{"compound": "low-density a-InGaZnO4 (ρ = 5.24 g/cm³)", "system": "Ga atom (bonded to 3 O and 1 H; to 4 O without the defect; 1.58 Å from the defect) at an O vacancy holding one H (charge +1; as H on metal; the missing O was bonded to 1 Ga and 2 Zn; nearest metals Ga at 1.6 Å, Zn at 2.0 Å, Zn at 2.1 Å, Zn at 3.4 Å and Ga at 3.6 Å)", "method": "r2SCAN", "remark": "such values missed their lab check; a learned potential made the glass", "C_Q (e²qQ/h) of ⁷¹Ga [MHz]": 22.0, "electric field gradient asymmetry parameter": 0.45}